We ran r²SCAN+rVV10 on C17H18ClNO (space group P-1, no. 2) and found that its shortest C–H bond length is 1.08 Å, its shortest C–O bond length is 1.23 Å, its shortest C–N bond length is 1.36 Å, its first-neighbor distance r(C–C) is 1.37 Å and its shortest C–Cl bond length is 1.74 Å.

When Ta4Cr3Mn (space group P4/mmm, no. 123) is calculated with r2SCAN, the shortest Ta–Mn bond length is 2.65 Å and the shortest Ta–Cr bond length is 2.67 Å.